r²SCAN-D4/SMD//B3LYP-D4 predicts that H3PO4-assisted hydrolysis of the Si–N bond in the silicon nitride cluster model Si(NH2)3-NH2 in aqueous solution (microsolvated by 3 extra waters, 1 mol/L etchant, associative route) (remark: this method missed its lab check) has a G_rel of the 4th TS (Si–N bond-breaking step, 25 °C, separated reactants as reference) of -51.1 kJ/mol and a free energy of the product complex with respect to the isolated reactants at 25 °C of -146.6 kJ/mol.
LC-ωPBE-D3(BJ)/SMD//B3LYP-D4 predicts that Si-O acid hydrolysis of Si(NHSiH3)(OSiH3)(OH)-OSiH3 (SiON cluster model) by H3O⁺(aq) (microsolvated by 3 extra waters, 1 mol/L etchant, associative route) (remark: this method missed its lab check) has a G_rel of the 4th TS (Si–O bond-breaking step, 25 °C, separated reactants as reference) of 60.8 kJ/mol and a free energy of the product complex with respect to the isolated reactants at 25 °C of 45.0 kJ/mol.